Calculated properties

With PET-OMat-S (machine-learned potential), we obtain for the Ga-Ru-Al compound GaRu₂Al in Fm3̄m (at the lattice parameters of GaNi₂Al) a lowest optical phonon at the zone centre (negative if imaginary) of 207.3 cm⁻¹.
With LDA, we obtain for the copper gallium selenide CuGa₅Se₈ in P4̄2m (ε_[110] = -1.2%, uniaxial) a volume of 22.6 Å³/atom.
With PBEsol, we obtain for the Ta-W-Co compound Ta₂WCo₉ in R3m (ε_[112̄0] = +1.5%, uniaxial) a density of states within about 0.4 eV of the Fermi level of 0.984 states/eV per atom, an energy relative to the unstrained cell of 2.952 meV/atom and a uniaxial stress, positive in tension of 5.493 GPa.
With PBE, we obtain for the lanthanum bismuth aluminum oxide LaBiAl₂O₆ in P4/mmm an energy of formation of -2.67 eV/atom.
With PBE0@PBE, we obtain for SnGe₃HfSiN₈ in Pm a calculated band gap of 3.41 eV.
Calculations on 24R-carborundum ((0001) in-plane biaxial strain of -0.5%) with PBEsol yield a lattice constant a of 3.066 Å, a lattice constant c of 60.51 Å, a density of 3.245 g/cm³, a mean distance to the nearest neighbour of 1.879 Å, a shortest distance from Si to its first shell of neighbours of 1.879 Å and a longest distance from Si to its first shell of neighbours of 1.893 Å. In the lab, unstrained SiC (21R, R3m) shows a = 3.08, c = 52.89 Å. In the lab, unstrained SiC (6H, P63mc) shows a density of 3.211 g/cm³ (theoretical full density).
Calculations on YSc2GaN4 in C2/m with PBE yield a hole mass (harmonic mean over directions) of 0.438 m_e.
Calculations on CuAu-ordered Ga₂PAs with PBEsol yield a lowest optical phonon at the zone centre (negative if imaginary) of 85.37 cm⁻¹.
Calculations on SbSBr (antimony sulfide bromide) in Pnma ((001) in-plane biaxial strain of +0.75%) with PBE+D3(BJ) (remark: without LO-TO splitting) yield a top optical phonon of 314 cm-1.
Calculations on MoSi2-type AlAu₂ (at the lattice parameters of MnAu₂) with PBE yield a density of states within about 0.2 eV of the Fermi level of 0.250 states/eV per atom and a mean Fermi velocity of 11.42 10⁵ m/s.
With PBEsol, we obtain for the zirconium hafnium oxide Zr₂HfO₆ in I4/mmm a volume of 10.8 Å³/atom.
With PBE+D2, we obtain for a sheet of InS (indium(II) sulfide) (uniaxially strained in-plane by +0.8%, normal to a shortest lattice vector) (remark: doubtful) a hole mass (harmonic mean over directions) of 3.751 m_e.
Calculations on the silver thallium cobalt fluoride AgTl₂CoF₆ in C2/m with r²SCAN yield a largest spin moment on one atom of 2.960 μB.
With MACE-MPA-0 (machine-learned potential), we obtain for SnGeTi₂O₈ in Pmmm (ε_[001] = -0.8%, uniaxial) an energy relative to the unstrained cell of 0.783 meV/atom and a uniaxial stress, positive in tension of -2.886 GPa.
With LDA, we obtain for Si₂CGe in P3m1 a volume of 14.6 Å³/atom.
With PBEsol, we obtain for W3MoO12 in P4 (-1% uniaxial strain along [001]) a lattice constant a of 5.249 Å, a lattice constant c of 7.803 Å, a density of 6.483 g/cm³, a mean distance to the nearest neighbour of 1.829 Å, a shortest distance from O to its first shell of neighbours of 1.737 Å and a longest distance from O to its first shell of neighbours of 1.905 Å.